Simulation summary

Compound, Symmetry, Case, Method, D(E) averaged from about 0.2 eV below to about 0.2 eV above EF [states/eV per atom]
TiNiAg, I4mm, "(110) surface, 11.2 Å film", r²SCAN, 0.573